transition-state theory on RPBE with r2SCAN+rVV10's prefactor predicts that a single Fe adatom on Ag(111) (remark: the same calculation in r2SCAN+rVV10 missed its lab check on barriers; only a scale, as the barrier is under 3 kT) has a single-path hopping rate in the most favorable direction at 25 °C of 1.3e+11 s⁻¹, a single-path hopping rate in the most favorable direction at 100 °C of 2.3e+11 s⁻¹, a single-path hopping rate in the most favorable direction at 250 °C of 4.3e+11 s⁻¹ and a single-path hopping rate in the most favorable direction at 400 °C of 6.2e+11 s⁻¹.

harmonic transition-state theory on RPBE//rev-vdW-DF2 gives breakdown of CH3CC already adsorbed on Si-terminated Mo3Si(110) into CH3C* and adsorbed C a base-10 logarithm of the forward reaction rate constant in s⁻¹ at 200 °C of -3.0, a base-10 logarithm of the forward reaction rate constant in s⁻¹ at 300 °C of -0.1, a base-10 logarithm of the forward reaction rate constant in s⁻¹ at 400 °C of 1.9 and a common logarithm of the rate constant of the back reaction in s⁻¹ per site, at 300 °C and unit coverages of 7.4.

DFT-r2SCAN gives the metal-to-metal interface of fcc Ir(111) with an interfacial Si dose of 12.1 × 10¹⁴ at/cm² (listed bottom first, close-packed rows parallel across the junction, the two leads twinned) (remark: an idealized interface) an average Bader charge of Si atoms in the interlayer of 1.51 e and a closest Si-Ir approach of 2.40 angstrom.

r2SCAN on HSE06 geometries gives an Al substitutional complexed with Cr in an interstitial position in diamond cubic Si (Fd-3m) (charge 0, spin 5/2, about C3v symmetry, nucleus: Si with 4 Si at 2.35 to 2.36 Å, 4.5 Å from the atom with the most spin, mean of 6 alike) (remark: the isotropic part lacks core polarization) a Fermi-contact hyperfine coupling a for silicon-29 of -3.25 MHz and an anisotropic HF interaction constant b for ²⁹Si (defined by A∥ = a + 2b) of -0.18 MHz.

PBEsol on r2SCAN geometries predicts that an extra Mg atom in amorphous Si3N4 (charge 0, mean over cells) (remark: not checked against measurements; a learned potential made the glass; the guest binds to a flaw of the glass in some cells) has a barrier to diffuse 10 Å from its lowest-energy site of 3.50 eV.

LC-ωPBE-D3(BJ)/SMD//B3LYP-D4 gives Si–O bond cleavage in SiH3–OSiH3 (hydrogen silsesquioxane cluster model) by HF with H3O⁺ in aqueous solution (explicit solvation by 3 extra waters, 1 molar etchant in preassociated form, associative channel) (remark: this method missed its lab check) a maximum Gibbs energy rise from the reactants or any minimum to a later transition state at 25 °C of 55.8 kJ mol⁻¹ and a log10 k (Eyring, per bond, k in s⁻¹, 25 °C, 1 M preassociated etchant) of 3.0.

PBE0-D3(BJ) gives gaseous TaF4I a total dipole moment of 1.39 D, an energy of the highest-lying occupied molecular orbital of -8.75 eV, a calculated HOMO–LUMO gap of 5.82 eV, a zero point energy of 25.1 kJ mol⁻¹, an absolute entropy at 298 K (standard state) of 389 J/(mol K) and a calculated harmonic wavenumber of the strongest IR absorption band of 660 cm-1.

r2SCAN+rVV10 gives the reaction Hf(NMe2)4 → C8H23HfN4* + H* (by C-H scission; Hf(NMe2)4 = tetrakis(dimethylamido)hafnium) at a full inhibitor layer of thiophene (bound by thiophene → C4H4S*; 2.7 per nm²), less one molecule per cell, on bare (110) face of tungsten (1.48 nm² surface unit cell) a QTAIM charge of the reacting W atom at the transition state of 0.26 e, a QTAIM charge of the reacting C atom at the transition state of 0.30 e and a QTAIM charge of the reacting H atom at the transition state of -0.27 e.

unimolecular rate theory on ωB97M(2)//PBE0-D3(BJ) predicts that gaseous AlH2(MeCp) (10 Pa in N2 carrier gas at 100 Pa) (remark: the same calculation in ωB97M-V missed its lab check on main-group rates) has a log10 of the upper limit to the total single-step unimolecular decomposition rate in s⁻¹ at 100 °C of -14.9, a log10 of the upper limit to the total single-step unimolecular decomposition rate in s⁻¹ at 200 °C of -9.0, a log10 of the upper limit to the total single-step unimolecular decomposition rate in s⁻¹ at 300 °C of -5.1, a log10 of the upper limit to the total single-step unimolecular decomposition rate in s⁻¹ at 400 °C of -2.4 and a lower-limit temperature for total one-step unimolecular decomposition at 0.01 s⁻¹ of 415 °C.

DFT-r2SCAN gives an O atom (bonded to 2 In and 2 Ga; 2.61 Å from the defect) at an O vacancy holding one H (charge +1; as H on metal; the missing O was bonded to 1 In, 1 Ga and 1 Zn; nearest metals Ga at 2.0 Å, In at 2.3 Å, Zn at 2.5 Å, Ga at 2.8 Å and Ga at 3.2 Å) in a-InGaZnO4 (remark: such values missed their lab check; a learned potential made the glass) a ¹⁷O quadrupolar coupling constant C_Q of 2.50 MHz and an electric field gradient asymmetry parameter of 0.29.

HSE06 on r2SCAN+rVV10 geometries predicts that a 3-layer stack of InSe in AbbA BaaB AbbA stacking (stacking written from the bottom layer up, anion sites capitalized) (remark: not checked against measurements) has a V_2 − V_1 (mean electrostatic potential at each layer's atoms, layers numbered from the bottom) of 12.3 mV and a V_3 − V_2 (mean electrostatic potential at each layer's atoms, layers numbered from the bottom) of -12.3 mV.

harmonic transition-state theory on optB88-vdW//rev-vdW-DF2 gives the dissociation of adsorbed SiCl2N(CH3)2 into adsorbed SiClN(CH3)2 and Cl on the Ni/Si-terminated NiSi(111) surface (remark: the same calculation in rev-vdW-DF2 missed its lab check on barriers) a base-10 logarithm of the forward reaction rate constant in s⁻¹ at 200 °C of 3.0, a base-10 logarithm of the forward reaction rate constant in s⁻¹ at 300 °C of 4.7 and a base-10 logarithm of the forward reaction rate constant in s⁻¹ at 400 °C of 5.8.